hexagonal AgBr$_6$LaSr [P$\bar{6}$] by r2SCAN → magnetic moment per atom 0.00 μ_B/atom
cubic SbSr [Fm$\bar{3}$m] by LDA → magnetic moment per atom 0.00 μ_B/atom
orthorhombic ErGa [Cmcm] by r2SCAN (remark: 4f moments left out) → magnetic moment per atom 0.11 μ_B/atom
cubic IrPb$_6$Sr$_2$ [Fm$\bar{3}$m] by r2SCAN → magnetic moment per atom 0.00 μ_B/atom
rhombohedral NaSe$_2$Sn [R$\bar{3}$m] by r²SCAN+rVV10 → magnetic moment per atom 0.00 μ_B/atom
LiPd3In [Pm-3m] by r2SCAN → magnetic moment per atom 0.00 μ_B/atom
tetragonal Al$_4$AuPt [P4/mmm] by r2SCAN → magnetic moment per atom 0.00 μ_B/atom
orthorhombic Ba$_3$HfO$_5$ [Pmm2] by r2SCAN → magnetic moment per atom 0.00 μ_B/atom
antiperovskite CdNNi$_3$ by r2SCAN → magnetic moment per atom 0.00 μ_B/atom
orthorhombic GeLiMg [Pmmn] by PBEsol → magnetic moment per atom 0.00 μ_B/atom
tetragonal FH$_2$PdSr [P4/mmm] by r2SCAN → magnetic moment per atom 0.00 μ_B/atom
tetragonal F$_6$KMg$_2$Na [I4mm] by r2SCAN → magnetic moment per atom 0.00 μ_B/atom
MgZnO2 [F-43m] by r²SCAN+rVV10 → magnetic moment per atom 0.00 μ_B/atom
Ag2HgSnTe4 [I-42m] by r²SCAN+rVV10 → magnetic moment per atom 0.00 μ_B/atom
cubic H$_3$KMg [Pm$\bar{3}$m] by HSE06 → magnetic moment per atom 0.00 μ_B/atom
trigonal CaCdRh$_3$Sn [P3m1] by PBE → magnetic moment per atom 0.00 μ_B/atom
cubic Cl$_6$Li$_2$Si [Fm$\bar{3}$m] by r2SCAN → magnetic moment per atom 0.00 μ_B/atom
orthorhombic AsBrGa$_2$Se [Pmn2$_1$] by HSE06 → magnetic moment per atom 0.00 μ_B/atom
rhombohedral AuNa [R$\bar{3}$m] by r2SCAN → magnetic moment per atom 0.00 μ_B/atom
Li6MgO [R-3m] by r²SCAN+rVV10 → magnetic moment per atom 0.00 μ_B/atom
orthorhombic BFSe [Amm2] by PBE → magnetic moment per atom 0.00 μ_B/atom
Nd2SbTe3 [P-4m2] by r²SCAN+rVV10 (remark: 4f moments left out) → magnetic moment per atom 0.00 μ_B/atom
tetragonal Pt$_6$Si [P4/mmm] by r2SCAN → magnetic moment per atom 0.00 μ_B/atom
cubic In$_2$IrLi [Fm$\bar{3}$m] by r2SCAN → magnetic moment per atom 0.00 μ_B/atom